compound	symmetry	case	method	remark	ΔH_f [eV atom⁻¹]
RbLiO	Pnma	-	HSE06	doubtful: it includes the strain energy of another functional's geometry	-1.38
ZnCdO4	P21/c	-	PBEsol	-	-0.69
ScSiTe3	P-31m	two-dimensional (2D) nanosheet, 1L	rev-vdW-DF2	-	-0.59
LuTaO4 (lutetium tantalate)	C2/m	-	MACE-MPA-0 (machine-learned potential)	-	-3.44
TiNb2TaC4	P4/mmm	-	r2SCAN	-	-0.83
Mg4ZnHg3F8	R-3m	-	PET-MAD-S 1.6 (machine-learned potential)	-	-2.70
CsRbSb2S4	C2	-	PBEsol	-	-0.75
ScPd2Ga	Fm-3m	-	r2SCAN	-	-0.90
PdAgZn2	Fm-3m	-	TM	doubtful: it includes the strain energy of another functional's geometry	-0.30
Ca5ZnO6	C2/m	-	PBEsol	-	-2.73
Mo4Pd5Pt3	C2	-	AM05	doubtful: it includes the strain energy of another functional's geometry	-0.25
RbCdInI6	P312	-	r2SCAN	-	-1.05